Simulation summary

We ran DFT (LDA) on P42/nmc-phase HfO2 whose cation sites are 3.12% Ba and whose O sites are 1.56% vacant, the vacancies compensating the dopant (film constrained in plane to the (001) net of the polar phase, biaxially strained by +1%, own lowest-energy orientation, alloy modeled by one Hf31BaO63 SQS) (remark: not checked against measurements; the tetragonal cell is distorted, and is tetragonal only on average) and found that its calculated band gap (counting any defect levels) is 4.2 eV.
We ran DFT-HSE06 on P42/nmc-phase HfO2 whose cation sites are 3.12% Mg and whose O sites are 1.56% vacant, the vacancies compensating the dopant (relaxed lattice parameters and positions (zero stress), one Hf31MgO63 SQS, no configurational averaging) (remark: not checked against measurements; the tetragonal cell is distorted, and is tetragonal only on average) and found that its calculated band gap (counting any defect levels) is 6.0 eV.
We ran HSE06 on r2SCAN+rVV10 geometries on wurtzite AlN with Ca on 16.7% of the cation sites and Zr on 16.7% of the cation sites ((0001) film at 0% biaxial strain, one quasi-random Al32Ca8Zr8N48 cell) (remark: this method missed its lab check) and found that its calculated band gap (counting any defect levels) is 2.7 eV.
When antipolar HfO2 (Pbca, No. 61) with 3.12% N occupancy of the anion positions and 1.56% of the O positions unoccupied to compensate (relaxed lattice, Hf32O61N2 simulation cell) is calculated with HSE06 on r2SCAN+rVV10 geometries (remark: not checked against measurements), the calculated band gap (counting any defect levels) is 4.7 eV.
We ran HSE06 on r2SCAN+rVV10 geometries on Zn-substituted TiO2 in the brookite phase (1 Zn replacing Ti, 1 O vacancy, 16-f.u. cell) (most stable configuration found, fully relaxed cell, P1 symmetry) (remark: not checked against measurements; the brookite cell's phonons weren't tested) and found that its calculated band gap is 4.0 eV.
When GaN:Dy (8.33 cat%), layered hexagonal structure with the layers fixed flat (relaxed lattice parameters and positions (zero stress), one Ga44Dy4N48 SQS, no configurational averaging) is calculated with DFT-r2SCAN (remark: the same calculation in HSE06 missed its lab check; 4f levels left out), the calculated band gap (counting any defect levels) is 1.7 eV.
When monoclinic (P21/c) HfO2 with uncompensated vacancies on 1.56% of the O sites (clamped to the polar phase's (001) plane at -2% biaxial strain, in its own lowest orientation, Hf32O63 cell) is calculated with HSE06 on r2SCAN+rVV10 geometries (remark: not checked against measurements), the calculated band gap (counting any defect levels) is 2.7 eV.
We ran r2SCAN+rVV10 on an (010)-oriented 180° domain boundary in polar orthorhombic HfO2, space group Pca2_1 (with the tetragonal pattern reversed and the polar layers shifted by half a cell, strained across the polar axis by 0% along a and -1.5% along b) (remark: not checked against measurements) and found that its calculated band gap (of a single domain, on the supercell's k-mesh) is 5.0 eV, its calculated band gap (with the walls, on the supercell's k-mesh) is 4.3 eV, its valence band edge relative to a single domain's is 0.39 eV and its conduction band edge relative to a single domain's is -0.26 eV.
We ran HSE06 on r2SCAN+rVV10 geometries on w-Al0.67Sc0.33N:In with In at 16.7% of cation sites (cell relaxed to zero stress, single Al24Sc16In8N48 SQS, all units switched together via the layered hexagonal phase) and found that its calculated band gap (at the transition state) is 3.0 eV.
When HfO2:Pb (9.38 cat%) in the monoclinic P21/c phase with compensating V_O on 4.69% of sites (relaxed lattice parameters and positions (zero stress), one Hf29Pb3O61 SQS, no configurational averaging) is calculated with DFT-HSE06 (remark: not checked against measurements), the calculated band gap (counting any defect levels) is 3.9 eV.
When monoclinic HfO2 (P21/c) with 3.12% of its metal sites occupied by Si and 1.56% of its O sites empty, the vacancies being uncompensated (relaxed lattice parameters and positions (zero stress), one Hf31SiO63 SQS, no configurational averaging) is calculated with DFT-r2SCAN (remark: not checked against measurements), the calculated band gap (counting any defect levels) is 2.5 eV.
When HfO2 in the centrosymmetric orthorhombic Pbcn structure with scandium substituting for 3.12% of the cations and fluorine for 1.56% of the anions (relaxed lattice parameters and positions (zero stress), one Hf31ScO63F SQS, no configurational averaging) is calculated with HSE06 on r2SCAN+rVV10 geometries (remark: not checked against measurements), the calculated band gap (counting any defect levels) is 6.5 eV.